Calculated properties

LaCoAl5 (P4/mmm, no. 123), at 6 GPa by DFT (PBEsol) => lowest optical phonon at the zone centre (negative if imaginary) 152.0 cm⁻¹
TiSnPtS6 (R3, no. 146), at 4 GPa by HSE06+D3(BJ) => calculated smallest direct gap 1.163 eV
Fr2CaZnI6 (P-3m1) by HLE16 => mean electronic relative permittivity 2.959, long-wavelength refractive index (mean over directions) 1.720, birefringence (extraordinary less ordinary index) 0.039
Cu7P (Fm-3m) by PET-MAD-S 1.6 (machine-learned potential) => lowest optical phonon at the zone centre (negative if imaginary) 52.23 cm⁻¹
Y6P3TeSe2 (C2/m, no. 12) by r2SCAN meta-GGA => formation energy -1.97 eV/atom
TiPt4Al (Cmmm), +3% biaxial strain in the (001) plane by DFT (PBEsol) => calculated band gap 0.00 eV
AgSnBi (F-43m, no. 216) by HSE06 hybrid DFT => density of states within about 0.2 eV of the Fermi level 0.294 states/eV per atom, mean Fermi velocity 6.351 10⁵ m/s, elastic constant C11 77.11 GPa, elastic constant C12 48.18 GPa, elastic constant C44 -2.50 GPa
Y2GaAlC (P4/mmm, no. 123) by PET-OMat-S (machine-learned potential) => shear modulus (Hill average) 66.56 GPa, Young's modulus (Hill average) 159.3 GPa, elastic constant C11 184.6 GPa, elastic constant C12 26.41 GPa, elastic constant C13 39.83 GPa, elastic constant C33 210.1 GPa
Ca2AlSi (Amm2, no. 38), constrained to the Ca2GaSi lattice by HISS => calculated band gap 0.00 eV
Sc3Se2SF3 (R32) by r2SCAN+SOC => formation energy -2.85 eV/atom
Ca2Al3SnGe4 (Cm, no. 8) by DFT-LDA => density of states within about 0.4 eV of the Fermi level 0.222 states/eV per atom
Mg4STe3 (Cm), +2% biaxial strain in the (001) plane, other dimensions held by r2SCAN meta-GGA => mean distance to the nearest neighbour 2.661 Å, shortest distance from S to its first shell of neighbours 2.503 Å, longest distance from S to its first shell of neighbours 2.606 Å
Rb2LiBi (Cmcm, no. 63) by BEEF-vdW => formation energy -0.42 eV/atom
ordered Zr2Ge0.5Si0.5 (I422, no. 97), (100) biaxial strain, ε = -4.5% by LDA (VWN) => density of states within about 0.2 eV of the Fermi level 0.474 states/eV per atom
La2SbTe (R-3m, no. 166) by SG4 => resistivity times mean free path, ρλ (in the basal plane) 21.35 10⁻¹⁶ Ω m², resistivity times mean free path, ρλ (along c) 20.06 10⁻¹⁶ Ω m²
CdZrZn (P4/nmm, no. 129) by HSE06 hybrid DFT => calculated band gap 0.00 eV
CsLuSTe (R3m, no. 160) by DFT (PBEsol) => mean electron effective mass 0.42 m_e
Hf3TeSe2H3I3 (Cm) by r2SCAN meta-GGA (remark: doubtful: it includes the strain energy of another functional's geometry) => formation energy -1.04 eV/atom
ordered Cd0.6Hg0.4S0.8Te0.2 (Imm2, no. 44), at 4 GPa by DFT (PBEsol) (remark: without LO-TO splitting) => highest zone-center phonon frequency 301 cm-1
NiAu2Zn (P4/mmm, no. 123) by AM05 => volume 14.3 Å³/atom
ordered TaNbGe0.5Si0.5 (P4mm, no. 99) by mBEEF => volume 16.3 Å³/atom
Sc6Se5S (P-62m, no. 189) by DFT (PBEsol) => formation energy -1.73 eV/atom
BaIrGe3 (I4mm, no. 107) by MACE-MPA-0 (machine-learned potential) => volume 22.0 Å³/atom
Ti2NbTa3N6 (R3) by MS-PBEl (remark: doubtful: it includes the strain energy of another functional's geometry) => formation energy -1.00 eV/atom